{"compound": "hexagonal TiB2", "system": "(11-20) surface, film 6.0 angstroms in thickness", "method": "PBE", "work function φ [eV]": 4.7, "experiment": "TiB2 (P6/mmm): work function = 4.19 eV"}
{"compound": "Bi2In2As3Br3", "space_group": "Cm", "system": "sheet, 2 layers", "method": "PBE+D3(BJ)", "remark": "doubtful", "work function φ [eV]": 5.2}
{"compound": "Ca1 Fe2 P2", "space_group": "#139", "system": "(101) surface, film 10.7 angstroms in thickness", "method": "vdW-DF", "remark": "doubtful", "work function φ [eV]": 4.6}
{"compound": "Ni1 Pt1", "space_group": "#166", "system": "(11-20) surface, film 5.4 angstroms in thickness", "method": "PBEsol", "work function φ [eV]": 5.1}
{"compound": "C1 N2 Ti3", "space_group": "#164", "system": "(10-10) surface, film 10.4 angstroms in thickness", "method": "LDA", "work function φ [eV]": 3.8}
{"compound": "Mo1 Si2", "system": "slab model of the (001) surface, approx. thickness 8 Å, As instead of the outermost Si", "method": "rSCAN", "work function φ [eV]": 4.8}
{"compound": "Ge1 Si3 Ti1 Zr1", "space_group": "#5", "system": "(100) surface, film 4.3 angstroms in thickness", "method": "LDA", "work function φ [eV]": 4.2}
{"compound": "Mo1 N1 Ti1", "space_group": "#109", "system": "(110) surface, film 5.9 angstroms in thickness", "method": "r²SCAN+D3(BJ)", "work function φ [eV]": 3.5}
{"compound": "CoNiGe2", "space_group": "Pmc21", "system": "(010) surface, 5.9 Å film", "method": "LDA", "work function φ [eV]": 4.4}
{"compound": "Ge6SiC", "space_group": "P3m1", "system": "(11-20) surface, 7.6 Å film", "method": "LDA", "remark": "doubtful", "work function φ [eV]": 4.3}
{"compound": "FeB-type LaSi", "space_group": "Pnma", "system": "(010) surface, 5.9 Å film", "method": "PBEsol", "work function φ [eV]": 3.1}
{"compound": "HfTi3N2", "space_group": "Amm2", "system": "(010) surface, 10.4 Å film", "method": "r²SCAN", "work function φ [eV]": 3.6}